Computed values

| compound | symmetry | case | method | remark | result |
|---|---|---|---|---|---|
| third intermediate (INT3) in the aqueous cleavage of the Si-N bond of Si(NH2)(OH)2-N(SiH3)2, a silicon nitride cluster model, by the H2F3⁻ anion | - | 3 further explicit waters, etchant at 1 mol/L, associative path; at this point: adduct | ωB97M-V/SMD//B3LYP-D4 | - | WBI(Si–N_leaving) 0.41; IAO net charge q(Si) of the central atom 1.86 e; partial charge on the leaving nitrogen from intrinsic atomic orbital analysis -1.09 e |
| hydroxylated α-cristobalite SiO2(101) (single silanols, 4.9 OH/nm²) | - | band of the Si-O stretch of O bonded to Si and Ta (mixed with the Ta-O stretch of O bonded to Si and Ta; one mode per cell) at the reacting site after the step Ta-O-H* + HfCl4 → Ta-O-HfCl3* + HCl (earlier: TaCl5 binds at O-H and loses Cl as HCl, then H2O replaces the grafted group's Cl with OH, releasing HCl (four times)), 1.6 nm² cell | rev-vdW-DF2 | not checked against measurements; the product may have lower forms | absolute IR intensity A per cell (E-field perpendicular to the surface) 220 km/mol |
| wurtzite ZnO | - | N_{O}–Ag_{Zn} center, charge -1, spin 1/2, about C3v symmetry, nucleus: Zn with 4 O at 1.97 to 2.01 Å, 2.96 Å from the atom with the most spin | HSE06 | - | ⁶⁷Zn quadrupolar coupling constant CQ 6.97 MHz; quadrupole asymmetry parameter 0.00; net unpaired spin inside the atomic Voronoi polyhedron 0.004 electrons; net s-electron spin within the atom's projector augmented-wave sphere -0.001 electrons; p-orbital spin population in the atom's PAW sphere -0.001 electrons; atomic d spin population ρd (PAW sphere) 0.002 electrons |
| EtSH adsorbed on GaN(0001), with three Cl for every four top Ga atoms | - | coverage 0.95 per nm², intact | HSE06-D3//r2SCAN+rVV10 | not checked against measurements; the slab has an unscreened polarization field | E_ads (negative for stable adsorption) -0.34 eV |
| Th diffusing along the Σ11 (113)[1-10] STGB of fcc Ir | - | - | RPBE | the same calculation in r2SCAN missed its lab check | Q = E_f + Em along [1-10] (E_f = 0 if no defect must form) 4.02 eV; Q = E_f + Em along [33-2] (E_f = 0 if no defect must form) 4.43 eV; activation energy difference relative to bulk diffusion, along the easiest direction 1.16 eV; effective boundary activation energy with segregation, Qgb + E_seg, minus the bulk activation energy (lowest-Q direction) -1.42 eV |
| monoclinic ZrO2 | P21/c | Hg on Zr's site, charge -1, spin 1/2, about C1 symmetry, nucleus: Zr with 7 O at 2.06 to 2.29 Å, 2.11 Å from the atom with the most spin | HSE06 | this charge is never the stable one; the isotropic part is numerically unsure by about 3 MHz; the isotropic part lacks core polarization | A(⁹¹Zr) principal value (smallest in magnitude) 6.10 MHz; ⁹¹Zr hyperfine interaction tensor eigenvalue of second-largest magnitude 10.3 MHz; largest-magnitude principal value of the ⁹¹Zr hyperfine tensor 10.4 MHz |
| initially bare rutile GeO2(110), after replacing 1.9 O per nm² by S | - | reaction O(surface) + 1/2 S2(g) → S(surface) + 1/2 O2(g), 1.07 nm² cell | HSE06//r2SCAN+rVV10 | not checked against measurements; sensitive to the slab's thickness | coverage-averaged reaction energy, 0 → this coverage 1.70 eV |
| amorphous oxide with a metal composition of In:Ga:Zn = 2:3:1 | - | O atom (bonded to 2 In, 1 Ga and 1 Zn; 3.59 Å from the defect) (the lower in coupling of 2 such) at an O vacancy holding two H (charge +2; as one H on metal and a hydroxyl; the missing O was bonded to 1 In and 2 Ga; nearest metals Ga at 1.9 Å, In at 2.1 Å, Ga at 2.5 Å, In at 3.1 Å and Ga at 3.5 Å) | r2SCAN | such values missed their lab check; a learned potential made the glass | C_Q (e²qQ/h) of ¹⁷O -2.87 MHz; η (EFG) 0.41 |